{"compound": "clean W(110) surface after uptake of 21.2 F atoms/nm²", "system": "simulation cell with a 0.85 nm² cross-section parallel to the surface", "method": "r2SCAN+rVV10", "remark": "a rebuilt layer, which a real surface needn't reach; from a provisional projection", "mean ICOHP of the intact back bonds to W before the modification (surface W bonded to 3 F of the added atoms) [eV]": -2.60, "mean ICOHP of the intact back bonds to W after the modification (surface W bonded to 3 F of the added atoms) [eV]": -2.34}